With HSE06, we obtain for tetragonal Hg2GeSiP4 [I-4] a theoretical smallest valence-to-conduction band separation at the same k-point of 1.50 eV.